Computed values

a Si dangling bond (backed by two Si and one O) near the interface of HfO2/SiO2 on Si(001), 0.6 Å into the Si from interface 1, the upper (001) face of Si against SiO2, total charge 0, reaction: Si• + H2S → Si-SH + H by HSE06 (remark: one path at one site in one model; the released atom ends up bonded, not free; more than one step, with one saddle converged; not checked against measurements) -> ETS − E(DB⁰) − E(H₂S, gas) 1.27 eV
Si dangling bond with two Si and one O back bonds near the Si(001)/SiO₂ interface, 1.2 Å into the Si from interface 1, total charge 0, reaction: Si• + H2S → Si-SH + H by RPBE (remark: one path at one site in one model; the bonds that change differ from those named; the released atom ends up bonded, not free; not checked against measurements) -> ETS − E(DB⁰) − E(H₂S, gas) 1.04 eV, EFS − E(DB⁰) − E(H₂S, gas) 0.36 eV